[BEEF-vdW, on RPBE's structures] (130) V₃CAs surface [No. 63]: BEEF-vdW hydrogen adsorption energy E_ads = -0.63 eV
[BEEF-vdW, on RPBE's structures] (011̄2) Zr₃N₂ surface [No. 167]: BEEF-vdW hydrogen adsorption energy E_ads = -0.98 eV
[BEEF-vdW, on RPBE's structures] (001) Fe₂Al₃ surface [No. 139]: BEEF-vdW hydrogen adsorption energy E_ads = -0.07 eV, BEEF-vdW nitrogen adsorption energy E_ads = -0.43 eV, ΔE_H* − ΔE_N* from BEEF-vdW = 0.37 eV
[BEEF-vdW, on RPBE's structures] TiPd5 [Cmmm], (010) surface: BEEF-vdW hydrogen adsorption energy E_ads = -0.21 eV, adsorption energy ΔE_ads of CO calculated with the BEEF-vdW functional = -1.17 eV, BEEF-vdW adsorption energy of H relative to that of CO = 0.96 eV
[BEEF-vdW, on RPBE's structures] (011̄2) CdNi₄O₈ surface [No. 166]: BEEF-vdW hydrogen adsorption energy E_ads = -1.92 eV, BEEF-vdW oxygen adsorption energy E_ads = 2.20 eV, ΔE_H* − ΔE_O* from BEEF-vdW = -4.12 eV
[BEEF-vdW, on RPBE's structures] (010) Zr₂Be₂Zn surface [No. 65]: BEEF-vdW hydrogen adsorption energy E_ads = -0.65 eV
[BEEF-vdW, on RPBE's structures] (101) Cu₂SnTe₃ surface [No. 44]: BEEF-vdW hydrogen adsorption energy E_ads = 0.19 eV
[BEEF-vdW, on RPBE's structures] (101̄4) HfTiC₂ surface [No. 166]: BEEF-vdW hydrogen adsorption energy E_ads = -0.51 eV, adsorption energy ΔE_ads of OH calculated with the BEEF-vdW functional = -0.23 eV, BEEF-vdW adsorption energy of H relative to that of OH = -0.27 eV
[BEEF-vdW, on RPBE's structures] W2Si [I4/mcm], (211) surface, slab: large: BEEF-vdW hydrogen adsorption energy E_ads = -0.76 eV
[BEEF-vdW, on RPBE's structures] (112̄0) Hf₆NiSb₂ surface [No. 189]: BEEF-vdW hydrogen adsorption energy E_ads = -1.14 eV, BEEF-vdW chlorine adsorption energy E_ads = -2.88 eV, ΔE_H* − ΔE_Cl* from BEEF-vdW = 1.74 eV
[BEEF-vdW, on RPBE's structures] HfNbC2 [R-3m], (10-14) surface: BEEF-vdW hydrogen adsorption energy E_ads = 0.02 eV, BEEF-vdW nitrogen adsorption energy E_ads = 0.13 eV, ΔE_H* − ΔE_N* from BEEF-vdW = -0.11 eV
[BEEF-vdW, on RPBE's structures] (112) Li₂Pd₃Cu₃ surface [No. 47]: BEEF-vdW hydrogen adsorption energy E_ads = -0.31 eV, adsorption energy ΔE_ads of CO calculated with the BEEF-vdW functional = -1.23 eV, BEEF-vdW adsorption energy of H relative to that of CO = 0.92 eV
[BEEF-vdW, on RPBE's structures] (101) ScPtGe surface [No. 62]: BEEF-vdW hydrogen adsorption energy E_ads = -0.18 eV, adsorption energy ΔE_ads of CH₃ calculated with the BEEF-vdW functional = 0.59 eV, BEEF-vdW adsorption energy of H relative to that of CH₃ = -0.77 eV
[BEEF-vdW, on RPBE's structures] TiVSiC [P-3m1], (10-10) surface: BEEF-vdW hydrogen adsorption energy E_ads = 0.05 eV, adsorption energy ΔE_ads of OH calculated with the BEEF-vdW functional = -1.00 eV, BEEF-vdW adsorption energy of H relative to that of OH = 1.05 eV
[BEEF-vdW, on RPBE's structures] Ta4BTe8 [Pbam], (110) surface (remark: relaxed again to an a axis 9% longer than its try's): BEEF-vdW hydrogen adsorption energy E_ads = 0.00 eV, BEEF-vdW sulfur adsorption energy E_ads = 0.04 eV, ΔE_H* − ΔE_S* from BEEF-vdW = -0.04 eV
[BEEF-vdW, on RPBE's structures] ditungsten nitride (W₂N) [No. 194], (0001) face: BEEF-vdW hydrogen adsorption energy E_ads = -0.61 eV